Computed values

1. short-circuited Mo(110)/Pca2_1-Hf0.5Zr0.5O2(001)/Mo(110) heterostructure, down-polarized monodomain film of 8 cation planes, chemically ordered, abrupt contacts, mismatch taken up by straining the bcc Mo, cubic fluorite as the zero of P, top contact with a complete Y layer replacing the outermost cations and 1/2 O missing per cation replaced: r²SCAN+rVV10 (remark: not checked against measurements) out-of-plane zero-field polarization of the structure in the film's middle (counted from cubic fluorite) 36.5 μC/cm², electric displacement field in the film's middle 32.1 μC/cm², out-of-plane strain in the film's middle (relative to the bulk at the same in-plane lattice) 0.5 %, mean out-of-plane polar cation-anion offset in the bulk 0.29 Å
2. short-circuited W(110)/Pca2_1-Hf0.5Zr0.5O2(001)/W(110) heterostructure, 8 cation planes thick, ordered alloy, bcc W strained to fit the film, abrupt single-domain model, polarization counted from cubic fluorite, with 1/2 O added and 1/2 H added for each outermost cation at its top interface, polarized toward the top interface: r²SCAN+rVV10 (remark: not checked against measurements) out-of-plane zero-field polarization of the structure in the film's middle (counted from cubic fluorite) 55.6 μC/cm², electric displacement field in the film's middle 55.8 μC/cm², out-of-plane strain in the film's middle (relative to the bulk at the same in-plane lattice) -0.1 %, mean out-of-plane polar cation-anion offset in the bulk 0.29 Å
3. a shorted capacitor of tetragonal (P4mm) BaTiO3 (001) between Au(001) electrodes, 16 cation planes thick, ending in TiO2 below and BaO above, fcc Au strained to fit the film, abrupt single-domain model, polarized toward the top interface: r²SCAN+rVV10 (remark: not checked against measurements; a band edge is near the Fermi level in r2SCAN+rVV10, so carriers may spill into the film) out-of-plane zero-field polarization of the structure in the film's middle 35.3 μC/cm²
4. a shorted capacitor of polar (Pca21) Hf0.5Zr0.5O2 (111) between Ru(0001) electrodes, 6 cation planes thick, ordered alloy, hcp Ru strained to fit the film, abrupt single-domain model, polarization counted from cubic fluorite, with 1/4 O added for each outermost cation at its top interface, polarized away from the top interface: r²SCAN+rVV10 (remark: not checked against measurements) out-of-plane zero-field polarization of the structure in the film's middle (counted from cubic fluorite) 34.1 μC/cm², electric displacement field in the film's middle 34.5 μC/cm², out-of-plane strain in the film's middle (relative to the bulk at the same in-plane lattice) 0.0 %, mean out-of-plane polar cation-anion offset in the bulk 0.17 Å